| formula | space group | method | remark | lowest zone-center optical phonon frequency (negative if imaginary) [cm-1] |
|---|---|---|---|---|
| BaSr2Ti3O9 | P4/mmm, no. 123 | PBEsol | doubtful | -110.4 |
| AuBiS | P1, no. 1 | PBEsol | - | 15.29 |